{"formula": "SiO2 (amorphous, dried, strained and exposed Si, free OH: 1.4/nm²)", "case": "surface Si atom (bonded to 3 O, and to O of the adsorbate; 1.5 Å below the adsorbate-free surface's top heavy atom) beside reacted Si(OEt)4 (split into C6H15O3Si (on O) and C2H5O (on Si)), areal coverage of 0.69 per square nanometer", "xc": "r²SCAN+rVV10", "remark": "one small patch, and a learned potential made the glass; the surface is metastable, as it has a lower form; other products may be lower", "minimum bond distance r_min(Si–O) [Å]": 1.64, "longest Si–O bond [Å]": 1.67, "bond length between surface Si and adsorbate O [Å]": 1.62}